- K2Ge4O7 (R-3m): r2SCAN formation energy -1.75 eV/atom
- Li2BiO2(OH) (P21/m): r2SCAN+D4 formation energy -1.62 eV/atom
- Y6UO12 (R-3): r2SCAN formation energy -3.83 eV/atom
- K3Ag2Cl5 (Imm2): r2SCAN formation energy -1.58 eV/atom
- RbCd2SbBr2 (P-4m2): r2SCAN+rVV10 formation energy -0.87 eV/atom
- BaNi2Sb2 (I4/mmm): r2SCAN+rVV10 formation energy -0.59 eV/atom
- RbGeCl3 (Pna21): r2SCAN formation energy -1.49 eV/atom
- NaBa2AgH6 (P4/mmm): r2SCAN formation energy -0.40 eV/atom
- CaZnNBr (Cmcm): r2SCAN formation energy -1.22 eV/atom
- BaNiSb (P-6m2): r2SCAN formation energy -0.71 eV/atom
- KBa4B3P6 (Im-3m): r2SCAN formation energy -0.79 eV/atom
- Ag3AuBr4 (P-42m): vdW-DF-cx formation energy -0.13 eV/atom
- Sr2WO5 (Pna21): r2SCAN formation energy -2.96 eV/atom
- BaAgCoF6 (R3), spin polarization neglected: r2SCAN+U formation energy -2.64 eV/atom
- CaPdAs (P-6m2): r2SCAN formation energy -1.06 eV/atom
- Hg3WF6 (P-31m): rev-vdW-DF2 formation energy -1.89 eV/atom